First-principles data

| formula | space group | case | theory | remark | result |
|---|---|---|---|---|---|
| Y2Sc2AlN5(1 0 0) surface | C2/m | 9.4 Å film | r2SCAN+SOC | - | specific surface energy 2.99 J/m² |
| Sr4Au4BiSb | P4/m | - | r²SCAN | - | heat of formation -0.83 eV per atom |
| FeCo10Ni | Pmm2 | - | BEEF-vdW | - | magnetic moment 1.57 μB per atom |
| BaCoS2O8 | C2/m | - | HSE | - | calculated energy band gap 4.61 eV |
| BaCuGa3 | I4mm | neutral O at an interstitial site, 25-atom cell, from the pure elements | r²SCAN | - | formation enthalpy -2.62 eV |
| Hg2Zn3SeTe4 | R3m | - | Stillinger-Weber (force field) | without LO-TO splitting | highest Γ-point phonon frequency 290 cm^-1 |
| Zr4CoPt(1 0 1) surface | P4/mcc | 8.3 Å film | r²SCAN | - | work function 3.57 eV |
| FePtCuNi2 | Pm | - | GGA-PBEsol | - | mean atomic volume 12.0 Å³ per atom |
| BeZn3Se4(11-20) surface | R3m | 5.8 Å film | HSE | - | E_vac − E_CBM 3.41 eV |
| BaMgCu(1 0 0) surface | P4/nmm | 6.5 Å film | r²SCAN | - | work function 2.74 eV |
| In3Se2S2 | R3m | - | LDA | - | density of states within about 0.4 eV of the Fermi energy 0.320 states/eV per atom |
| PtCo3Rh2Al6 | Amm2 | - | PET-OMat-S (machine-learned potential) | - | heat of formation -0.80 eV per atom |
| Ga4P2AsSb | Cm | - | r²SCAN | - | lattice parameter a 6.925 Å; cell parameter along the b axis 3.999 Å; c-axis length 13.24 Å; volumetric mass density 4.870 g/cm3; nearest-neighbor distance averaged over all atoms 2.415 Å; As–neighbour distance averaged over the 4 closest atoms 2.458 Å |
| Ba5Ca(10-10) surface | P-62m | 6.4 Å film | GGA-PBEsol | doubtful: the cells may differ in a second way, such as a distortion that only some of them made, so their differences needn't come from the stated change | work function 2.40 eV |
| Cd4HgS4Se(11-20) surface | R3m | 4.2 Å film | N12 | - | E_vac − E_CBM 3.65 eV |
| Zn8S4Se3Te | P3m1 | neutral Se vacancy (site 2 of 3), 48-atom cell, from the pure elements | HSE | - | formation enthalpy 3.84 eV |